First-principles data

compound  symmetry  system  method  calculated band-gap energy [eV]
VO2  -  film with its surfaces parallel to the (100) planes, roughly 9 Å in thickness, outermost O sites occupied by Se  DFT-LDA  0.00
CdHg2Se3  P3m1  -  HSE06 hybrid DFT  0.32